Computed values

Q: What does PBEsol give for Rb3MoO3F3 [R3]?
A: The average electron effective mass is 2.66 m₀.

Task: estimate the HISS result for VInO2 [R-3m].
Answer: min. optical phonon freq. at Γ (imag. as negative) 74.90 cm^-1

Task: estimate the HSE06 result for Al2AsSb [R-3m] (remark: doubtful: it includes the strain energy of another functional's geometry).
Answer: formation energy from the elements -0.13 eV atom⁻¹

Q: What does HSE06 give for Cs2K2Mg4SbAs3 [I4mm] (remark: without LO-TO splitting)?
A: The highest-frequency Γ mode without LO–TO splitting is 311 cm^-1.